Formula, Space group, System, Theory, Remark, Result
Ba2CaGaTe4I, No. 36, -, r2SCAN, -, heat of formation -1.6 eV/atom
RbMoO(PO4)Cl, P4/nmm, -, r2SCAN, -, magnetization M 0.1 μB/atom
LiBiO2, No. 9, -, rev-vdW-DF2, -, heat of formation -1.5 eV/atom
MgMoO2(SeO4), No. 18, -, r2SCAN+U, -, magnetization M 0.0 μB/atom
Rb2VO3, P21/m, -, r2SCAN+U, the magnetic order is undecided, magnetization M 0.2 μB/atom
Mn2GeO6, No. 136, -, r2SCAN+U, -, magnetization M 0.0 μB/atom
LiPbBO3, P3, -, PBE, -, density 4.69 g cm⁻³; energy relative to the most stable decomposition products 10 meV atom⁻¹; crystal binding energy relative to isolated atoms 5.31 eV/atom
Tl2Hg3O4, No. 15, -, r2SCAN+rVV10, -, calculated band gap Eg 1.0 eV
MgV2O3, Immm, transition: Néel, r2SCAN+U fit to orders, -, Weiss constant from a fit to ordered spin states -1611 K
ReO2, Pbcn, -, r2SCAN, -, current spin polarization P (maximized over direction) 0.0 %; largest altermagnetic band splitting 0.00 eV; mean altermagnetic band splitting 0.000 eV
Ba2ScAlTe5, No. 36, start: r²SCAN, GW (G₀W₀@r2SCAN), -, calculated band gap Eg 2.2 eV
Rh3CdPbS2, No. 166, -, r2SCAN, -, cell volume per atom 18 Å³ per atom
Ta5Ge3, No. 140, -, r2SCAN, -, density 14.15 g cm⁻³; energy relative to the most stable decomposition products -62 meV atom⁻¹; crystal binding energy relative to isolated atoms 6.82 eV/atom; DOS at the Fermi level 0.41 per eV per atom
La2Pt2AsP, No. 164, -, r2SCAN, -, cell volume per atom 22 Å³ per atom
FeCo3PtAl3, No. 166, -, r2SCAN, -, maximum atomic magnetic moment μ_max 3.01 μB; saturation magnetisation μ_0M_s 0.71 T; absolute value of the spin polarization at EF 100 %; FM stabilisation energy against the most favourable competing order 93 meV per magnetic atom
K3Pd(CN)3, No. 189, -, r2SCAN, -, magnetization M 0.0 μB/atom
Li3Al2(PO4)3, No. 5, -, an optimally tuned hybrid (PBE-based), -, calculated lowest direct band gap minus fundamental band gap from the optimally tuned hybrid 0.09 eV; SR exact-exchange weight from optimal tuning 41.1 %; spread Ω of the Wannier function used in the optimal tuning 3.10 Å²
cadmium metatantalate, No. 9, -, r2SCAN, -, cell volume per atom 13 Å³ per atom
Ca3AsN, No. 221, -, HSE06, -, calculated minimum vertical gap between the valence and conduction bands 1.50 eV
U4Os7Ge6, No. 229, -, r2SCAN, -, density 15.52 g cm⁻³; energy relative to the most stable decomposition products -110 meV atom⁻¹; crystal binding energy relative to isolated atoms 6.43 eV/atom; DOS at the Fermi level 1.08 per eV per atom
Mg5TeO6(TeO3)2, No. 143, -, r2SCAN+rVV10, -, K0 54 GPa
Ni5P, No. 124, -, PBE, -, heat of formation -0.1 eV/atom
TlAuSe2, No. 127, -, HSE06, -, calculated band gap Eg 0.2 eV
BaRh2Sb2, No. 129, -, r2SCAN+rVV10, -, density 8.51 g cm⁻³; crystal binding energy relative to isolated atoms 4.68 eV/atom; DOS at the Fermi level 0.534 per eV per atom